DFT results

## L10 NiPd (P4/mmm), sheared by +3.6% between the [100] and [001] axes
MEAM (force field) results
strain energy: 4.903 meV/atom
shear stress τ: 3.327 GPa

## Sn3Se4Te2 (P-3m1), biaxially strained by -1% in the (0001) plane
PBE+D3(BJ) results
remark: doubtful: the k-mesh, or the interpolation on it, may be too coarse
density of electronic states g(E) within roughly 0.2 eV on either side of the Fermi level: 0.269 states/eV per atom

## vanadium mononitride (P6_3/mmc), biaxially strained by -1% in the (0001) plane
GFN1-xTB (tight binding) results
remark: without LO-TO splitting
highest-frequency Γ mode without LO–TO splitting: 388 1/cm

## delta′-niobium mononitride (P6_3/mmc)
DFT (PBE) results
remark: doubtful
mean carrier speed at the Fermi energy: 4.517 10⁵ m/s

## TaMoS4 (P-6m2)
DFT-LDA results
formation enthalpy: -1.32 eV per atom

## hafnium orthosilicate (C2)
SevenNet-l3i5 (machine-learned potential) results
formation enthalpy: -3.01 eV per atom
experiment: HfSiO4 (hafnon (zircon structure), I41/amd): formation enthalpy -2050.6 kJ/mol (298 K, drop solution calorimetry)

## ruthenium aluminide (P-6m2), lattice parameters set to RuIr values
DFT (PBE) results
remark: without LO-TO splitting
highest-frequency Γ mode without LO–TO splitting: 301 1/cm

## CaVBO4 (Ccc2)
r2SCAN meta-GGA results
net magnetization: 0.29 μB/atom

## CoNiSi4 (R-3m)
DFT (PBEsol) results
length of lattice vector a: 3.770 angstrom
c-axis lattice parameter: 37.05 angstrom
ρ: 5.025 g/cm3
average nearest-neighbor distance ⟨dNN⟩: 2.280 angstrom
min. Co–1NN distance: 2.245 angstrom
first-shell Co bond distance (max.): 2.321 angstrom

## Ce2SnPbO6 (R3), biaxially strained by +1% in the (0001) plane
PET-OMat-S (machine-learned potential) results
remark: doubtful
strain energy: 1.555 meV/atom
mean in-plane normal stress in the tension-positive convention: 1.443 GPa

## Au4InBi (R3), -4.5% biaxial strain in the (0001) plane
r2SCAN meta-GGA results
volume: 20.1 Å^3/atom

## gallium(II) selenide, 2D form, ε_biax = +4% in plane
r2SCAN meta-GGA results
remark: without LO-TO splitting
highest-frequency Γ mode without LO–TO splitting: 294 1/cm

## Rb4Pd3Ni3S8 (C2), under biaxial strain of +2% in the (001) plane, other dimensions fixed
r2SCAN meta-GGA results
remark: doubtful
hole effective mass (harmonic mean over directions): 2.756 mₑ

## LaYAl2O6 (P4/mmm)
HSE06@PBE results
calculated Eg: 4.90 eV

## La3Ti2N3O4 (I-4m2)
r2SCAN+D3(BJ) results
remark: doubtful: it includes the strain energy of another functional's geometry
formation enthalpy: -2.83 eV per atom

## Cd4S2SeTe (I-4m2)
MACE-MPA-0 (machine-learned potential) results
remark: without LO-TO splitting
highest-frequency Γ mode without LO–TO splitting: 233 1/cm